| formula | case | method | remark | result |
|---|---|---|---|---|
| amorphous oxide of Ga and Zn in the atomic ratio 2:1 | O atom (bonded to 2 Ga and 1 Zn; 2.66 Å from the defect) at an O vacancy holding one H (charge +1; as H on metal; the missing O was bonded to 2 Ga and 2 Zn; nearest metals Ga at 2.2 Å, Zn at 2.4 Å, Ga at 2.4 Å, Zn at 2.6 Å and Ga at 3.5 Å) | HSE06 on r²SCAN geometries | such values missed their lab check; a learned potential made the glass | quadrupole coupling C_Q of ¹⁷O 5.71 MHz |
| amorphous oxide of Ga and Zn in the atomic ratio 5:1 | O atom (bonded to 3 Ga; to 3 Ga and 1 Zn without the defect; 3.06 Å from the defect) at an O vacancy (charge 0; the missing O was bonded to 2 Ga and 1 Zn; nearest metals Ga at 1.3 Å, Zn at 1.8 Å, Ga at 2.4 Å, Ga at 2.9 Å and Zn at 3.5 Å) | LAK on r²SCAN geometries | such values missed their lab check; a learned potential made the glass | quadrupole coupling C_Q of ¹⁷O 3.53 MHz |
| amorphous In-Ga-Zn oxide (In:Ga:Zn = 3:2:1) | O atom (bonded to 2 In, 1 Ga and 1 Zn at 1.98 to 2.11 Å), defect-free, quenched sample 8 | HSE06 on r²SCAN geometries | such values missed their lab check; a learned potential made the glass | quadrupole coupling C_Q of ¹⁷O 4.47 MHz |
| amorphous mixed oxide of indium, gallium and zinc in the atomic proportions 1:3:2 | O atom (bonded to 1 In, 1 Ga and 1 Zn; 3.72 Å from the defect) at interstitial H (charge -1; as H on metal; nearest metals Ga at 1.8 Å, In at 2.1 Å, Ga at 2.5 Å, Zn at 2.6 Å and Ga at 2.6 Å) | HSE06 on r²SCAN geometries | such values missed their lab check; a learned potential made the glass; usually not the lowest form at this charge | quadrupole coupling C_Q of ¹⁷O 4.17 MHz |
| amorphous mixed oxide of indium, gallium and zinc in the atomic proportions 5:1:6 | O atom (bonded to 1 In, 1 Ga and 1 Zn; 3.70 Å from the defect) at interstitial H (charge -1; as a hydroxyl; nearest metals Zn at 2.3 Å, Zn at 2.4 Å, Zn at 2.5 Å, In at 2.9 Å and Zn at 2.9 Å) | LAK on r²SCAN geometries | such values missed their lab check; a learned potential made the glass; it may ionize in a larger cell; metals trap two of the electrons, and in HSE06 such forms are almost never as stable as charge +1; includes a lasting rearrangement of the glass | quadrupole coupling C_Q of ¹⁷O 4.79 MHz |
| amorphous oxide of In and Ga in the atomic ratio 2:1 | O atom (bonded to 3 In; 3.04 Å from the defect) at an O vacancy holding one H (charge -1; as H on metal; the missing O was bonded to 1 In and 2 Ga; nearest metals In at 1.5 Å, Ga at 2.1 Å, Ga at 2.1 Å, In at 3.2 Å and Ga at 3.4 Å) | HSE06 on r²SCAN geometries | such values missed their lab check; a learned potential made the glass; the structure isn't a minimum in HSE06; it may ionize in a larger cell; metals trap two of the electrons, and in HSE06 such forms are almost never as stable as charge +1 | quadrupole coupling C_Q of ¹⁷O 4.90 MHz |
| am-Ga2O3 | O atom (bonded to 3 Ga; 2.81 Å from the defect) at an O vacancy holding two H (charge +2; as one H on metal and a hydroxyl; the missing O was bonded to 3 Ga; nearest metals Ga at 1.9 Å, Ga at 2.3 Å, Ga at 2.5 Å, Ga at 2.7 Å and Ga at 2.9 Å) | HSE06 on r²SCAN geometries | such values missed their lab check; a learned potential made the glass | quadrupole coupling C_Q of ¹⁷O 5.21 MHz |
| amorphous mixed oxide of indium, gallium and zinc in the atomic proportions 2:1:3 | O atom (of a hydroxyl; neighbours In at 2.16 Å (which has 6 O), In at 2.22 Å (5 O), Zn at 2.28 Å (5 O); H at 0.964 Å; 0.96 Å from the defect) at interstitial H (charge +1; as a hydroxyl; nearest metals In at 2.7 Å, In at 2.8 Å, Zn at 2.8 Å, Zn at 2.8 Å and Ga at 3.1 Å) | LAK on r²SCAN geometries | such values missed their lab check; a learned potential made the glass; includes a lasting rearrangement of the glass | quadrupole coupling C_Q of ¹⁷O -7.13 MHz; field-gradient asymmetry η 0.38 |
| amorphous In-Zn oxide (In:Zn = 1:5) | O atom (bonded to 1 In and 3 Zn; 3.00 Å from the defect) at an O vacancy holding one H (charge -1; as H on metal; the missing O was bonded to 1 In and 3 Zn; nearest metals Zn at 1.9 Å, Zn at 2.0 Å, Zn at 2.1 Å, In at 2.6 Å and Zn at 3.1 Å) | HSE06 on r²SCAN geometries | such values missed their lab check; a learned potential made the glass; metals trap two of the electrons, and in HSE06 such forms are almost never as stable as charge +1 | quadrupole coupling C_Q of ¹⁷O 2.58 MHz |
| amorphous oxide of Ga and Zn in the atomic ratio 1:1 | O atom (bonded to 1 Ga and 3 Zn; 3.81 Å from the defect) at interstitial H (charge -1; as a hydroxyl; nearest metals Ga at 2.5 Å, Zn at 2.6 Å, Zn at 2.8 Å, Zn at 2.8 Å and Ga at 3.1 Å) | LAK on r²SCAN geometries | such values missed their lab check; a learned potential made the glass; metals trap two of the electrons; includes a lasting rearrangement of the glass | quadrupole coupling C_Q of ¹⁷O 1.34 MHz |
| amorphous mixed oxide of indium, gallium and zinc in the atomic proportions 2:1:2 | O atom (bonded to 2 In and 1 Ga; 2.74 Å from the defect) at interstitial H (charge -1; as H on metal; nearest metals Zn at 1.7 Å, Zn at 1.7 Å, In at 3.2 Å, In at 3.2 Å and Zn at 3.5 Å) | HSE06 on r²SCAN geometries | such values missed their lab check; a learned potential made the glass; usually not the lowest form at this charge | quadrupole coupling C_Q of ¹⁷O 6.35 MHz |
| amorphous oxide of Ga and Zn in the atomic ratio 1:5 | O atom (bonded to 1 Ga and 3 Zn; 2.60 Å from the defect) at interstitial H (charge -1; as H on metal; nearest metals Zn at 1.7 Å, Ga at 1.8 Å, Zn at 2.2 Å, Zn at 3.0 Å and Zn at 3.1 Å) | LAK on r²SCAN geometries | such values missed their lab check; a learned potential made the glass; usually not the lowest form at this charge; the sign means little, as η is near 1 | quadrupole coupling C_Q of ¹⁷O -2.38 MHz |
| a-InGaZnO4 model prepared by cooling at 270 K/ps | O atom (bonded to 1 Ga and 2 Zn; to 1 Ga and 3 Zn without the defect; 3.12 Å from the defect) at an O vacancy with one H 3.6 Å away (charge -1; as H on metal; the missing O was bonded to 2 In and 1 Ga; the metals nearest to the vacant site are Zn at 1.5 Å, In at 1.9 Å, Zn at 2.1 Å, Zn at 2.6 Å and Ga at 3.0 Å) | LAK on r²SCAN geometries | such values missed their lab check; a learned potential made the glass; metals trap two of the electrons, and in HSE06 such forms are almost never as stable as charge +1; includes a lasting rearrangement of the glass; the sign means little, as η is near 1 | quadrupole coupling C_Q of ¹⁷O -3.54 MHz |
| amorphous oxide of In and Ga in the atomic ratio 1:5 | O atom (bonded to 1 In and 2 Ga; 3.28 Å from the defect) at an O vacancy with two H 4.2 and 7.2 Å away (charge +2; as one H on metal and a hydroxyl; the missing O was bonded to 3 Ga; the metals nearest to the vacant site are Ga at 1.9 Å, Ga at 2.2 Å, Ga at 2.3 Å, Ga at 3.0 Å and Ga at 3.0 Å) | r²SCAN | such values missed their lab check; a learned potential made the glass | quadrupole coupling C_Q of ¹⁷O 5.30 MHz; field-gradient asymmetry η 0.62 |
| amorphous mixed oxide of indium, gallium and zinc in the atomic proportions 3:1:1 | O atom (bonded to 2 In and 1 Ga at 1.87 to 2.03 Å), sample 7, generated by quenching, no defect introduced | r²SCAN | such values missed their lab check; a learned potential made the glass | quadrupole coupling C_Q of ¹⁷O 5.36 MHz; field-gradient asymmetry η 0.10 |
| amorphous oxide of Ga and Zn in the atomic ratio 1:2 | O atom (bonded to 4 Zn; 2.92 Å from the defect) at an O vacancy holding one H (charge -1; as H on metal; the missing O was bonded to 1 Ga and 3 Zn; nearest metals Zn at 1.7 Å, Ga at 1.9 Å, Zn at 1.9 Å, Zn at 2.0 Å and Zn at 3.5 Å) | r²SCAN | such values missed their lab check; a learned potential made the glass; it may ionize in a larger cell; metals trap two of the electrons, and in HSE06 such forms are almost never as stable as charge +1 | quadrupole coupling C_Q of ¹⁷O -1.85 MHz; field-gradient asymmetry η 0.48 |
| amorphous oxide of In and Ga in the atomic ratio 1:2 | O atom (bonded to 1 In and 2 Ga; 2.78 Å from the defect) at an O vacancy (charge 0; the missing O was bonded to 1 In and 3 Ga; nearest metals Ga at 1.6 Å, Ga at 1.7 Å, Ga at 2.3 Å, In at 2.7 Å and Ga at 3.2 Å) | LAK on r²SCAN geometries | such values missed their lab check; a learned potential made the glass | quadrupole coupling C_Q of ¹⁷O 5.35 MHz |
| amorphous mixed oxide of indium, gallium and zinc in the atomic proportions 1:2:1 | O atom (bonded to 2 Ga and 1 Zn; 2.99 Å from the defect) at an O vacancy holding one H (charge +1; as H on metal; the missing O was bonded to 1 In and 2 Ga; nearest metals Ga at 1.8 Å, Ga at 2.2 Å, In at 3.3 Å, In at 3.4 Å and Ga at 3.5 Å) | HSE06 on r²SCAN geometries | such values missed their lab check; a learned potential made the glass | quadrupole coupling C_Q of ¹⁷O 4.14 MHz |
| amorphous In-Zn oxide (In:Zn = 1:1) | O atom (bonded to 2 In and 2 Zn at 1.90 to 2.31 Å), defect-free, quenched sample 5 | HSE06 on r²SCAN geometries | such values missed their lab check; a learned potential made the glass | quadrupole coupling C_Q of ¹⁷O 1.68 MHz |
| amorphous In-Ga oxide (In:Ga = 1:1) | O atom (bonded to 3 Ga at 1.85 to 2.05 Å), defect-free, quenched sample 7 | r²SCAN | such values missed their lab check; a learned potential made the glass | quadrupole coupling C_Q of ¹⁷O 5.18 MHz; field-gradient asymmetry η 0.69 |
| amorphous oxide of In and Zn in the atomic ratio 1:2 | O atom (bonded to 2 In and 2 Zn at 1.98 to 2.22 Å) (the lower in coupling of 2 such), sample 7, generated by quenching, no defect introduced | r²SCAN | such values missed their lab check; a learned potential made the glass | quadrupole coupling C_Q of ¹⁷O 2.02 MHz; field-gradient asymmetry η 0.55 |
| amorphous In-Ga oxide (In:Ga = 3:1) | O atom (bonded to 3 In at 2.04 to 2.15 Å) (the higher in coupling of 2 such), defect-free, quenched sample 6 | HSE06 on r²SCAN geometries | such values missed their lab check; a learned potential made the glass | quadrupole coupling C_Q of ¹⁷O 6.12 MHz |
| amorphous In-Zn oxide (In:Zn = 1:3) | O atom (bonded to 2 In and 2 Zn; 3.14 Å from the defect) at an O vacancy (charge +2; the missing O was bonded to 1 In and 3 Zn; nearest metals Zn at 2.3 Å, In at 2.3 Å, Zn at 2.6 Å, Zn at 2.7 Å and Zn at 2.7 Å) | LAK on r²SCAN geometries | such values missed their lab check; a learned potential made the glass; the sign means little, as η is near 1 | quadrupole coupling C_Q of ¹⁷O 0.90 MHz |
| amorphous oxide of In and Zn in the atomic ratio 2:1 | O atom (bonded to 2 In and 2 Zn; 2.78 Å from the defect) at an O vacancy holding one H (charge +1; as H on metal; the missing O was bonded to 4 In and 1 Zn; nearest metals Zn at 2.1 Å, In at 2.3 Å, In at 2.3 Å, In at 2.5 Å and In at 2.7 Å) | HSE06 on r²SCAN geometries | such values missed their lab check; a learned potential made the glass | quadrupole coupling C_Q of ¹⁷O 2.35 MHz |